[GGA-PBEsol] Hf₂SrN₃ in Immm, V_Sr⁰ defect, 30-atom cell: DOS near E_F (about ±0.4 eV) = 0.218 states/eV per atom